Calculated properties

## SbAs3Ta4O16 (P2)
HSE06 results
remark: doubtful: the step to a band edge, which was taken from another method's bands, may not hold here
calculated energy band gap: 4.2 eV